Ru(0001) with one hcp-bound O atom per four top-layer Ru atoms (2×2 periodicity), surface Ru atom (bonded to H, O and 9 Ru, and to C of the adsorbate; 1.1 Å below the adsorbate-free surface's top heavy atom) beside the adsorbed product of the step Ru(EtCp)2 → C14H17Ru* + H* (Ru(EtCp)2 dissociates at a C-H bond of an ethyl's CH3), coverage 0.99 × 10¹⁴ cm⁻² by PBEsol ΔSCF on r²SCAN+rVV10 geometries (remark: its lab check passed, but had no case like this; the product may have lower forms) -> EB(Ru 3d5/2) (EF = 0, calibrated to one experimental line) 280.14 eV, XPS chemical shift of Ru 3d5/2 from the substrate component 0.15 eV